Simulation summary

With r²SCAN, we obtain for BaF2 [Fm-3m] (fluorite structure, uniaxial tension along [110], all other stress components relaxed) a distance between the Ba-F neighbours that the load stretches most (at 12.5% tensile strain) of 2.856 Å and a distance between the Ba-F neighbours that the load stretches most (at 15% tensile strain) of 2.899 Å.